Calculated properties

Formula & Space group & Case & Method & Result \\
\hline
chromium titanium nitride CrTiN2 & I41/amd, #141 & H at an interstitial site (H_{i}) & r²SCAN & binding energy of one added H atom -2.44 eV; volume that one added H atom takes up 4.4 Å³; change of the cell's net moment with one H atom added -0.07 μB \\
gallium aluminum nitride GaAlN2 & I-42d, #122 & H at an interstitial site (H_{i}) & r²SCAN & binding energy of one added H atom -2.95 eV; volume that one added H atom takes up 2.6 Å³; change of the cell's net moment with one H atom added 1 μB \\
Zn16GaZr18N36 & P3m1 & interstitial H & r²SCAN & binding energy of one added H atom 2.07 eV; volume that one added H atom takes up 0.2 Å³; change of the cell's net moment with one H atom added 0.00 μB \\
Ti12Co14Al33 intermetallic & R-3m, #166 & H at an interstitial site (H_{i}) & r²SCAN & binding energy of one added H atom 1.13 eV; volume that one added H atom takes up -0.4 Å³; change of the cell's net moment with one H atom added -3.4 μB \\
hafnium titanium nitride HfTi4N5 & P63/mmc, #194 & H at an interstitial site (H_{i}) & r²SCAN & binding energy of one added H atom -0.58 eV; volume that one added H atom takes up 2.9 Å³; change of the cell's net moment with one H atom added 0.00 μB \\
Y6Cu16Zn7 intermetallic & Fm-3m, #225 & H at an interstitial site (H_{i}) & r²SCAN & binding energy of one added H atom 0.98 eV; volume that one added H atom takes up -2.1 Å³; change of the cell's net moment with one H atom added 0.00 μB \\
NiPd4Pt2 intermetallic & I4/mmm, #139 & H at an interstitial site (H_{i}) & r²SCAN & binding energy of one added H atom 0.04 eV; volume that one added H atom takes up 2.3 Å³; change of the cell's net moment with one H atom added -1.18 μB; net moment lost on adding one H atom 1.18 μB \\
iron nickel silicide Fe2NiSi3 & Cmmm, #65 & H at an interstitial site (H_{i}) & r²SCAN & binding energy of one added H atom -1.36 eV; volume that one added H atom takes up 13.2 Å³; change of the cell's net moment with one H atom added -11.10 μB \\